Computed values

Sc2Nb2C3 [C2/m] | DFT (r2SCAN) | reflectivity at 450 nm: 40 % | reflectivity at 550 nm: 37 % | reflectivity at 633 nm: 39 % | reflectivity at 650 nm: 40 %
tetragonal Ba2Ag5Ge3 [P-4m2] | DFT (r2SCAN) | reflectivity at 450 nm: 53 % | reflectivity at 550 nm: 58 % | reflectivity at 633 nm: 57 % | reflectivity at 650 nm: 56 %